reaction Rh(EtCp)(chd)* → Rh(EtCp)* + chd* on Rh(211) precovered with 7.9 NH per nm², 1.78 nm² cell, chd: 1,3-cyclohexadiene | optB88-vdW//rev-vdW-DF2 (remark: the same calculation in rev-vdW-DF2 missed its lab check on clean surfaces' barriers; it binds differently on the clean surface) | ΔETS relative to the clean surface (gas-phase reference for both) 3.27 eV
HCOOH* to HCO* + OH* conversion on a cymene-precovered Ru(0001) surface (0.6 cymene per nm²), 1.59 nm² cell, cymene: p-cymene | rev-vdW-DF2 (remark: this method missed its lab check on clean surfaces' barriers; the clean surface's cell may differ in width) | ΔETS relative to the clean surface (gas-phase reference for both) 0.06 eV
reaction MoCp2Cl2* → MoCpCl2* + (Cp)* on Mo(110) precovered with 14.3 Al per nm², surface cell area 1.75 nm² | rev-vdW-DF2 (remark: this method missed its lab check on clean surfaces' barriers; the clean surface's value is doubtful; the clean surface was searched harder than the layer; only an estimate, as no saddle converged; it binds differently on the clean surface) | ΔETS relative to the clean surface (gas-phase reference for both) 2.69 eV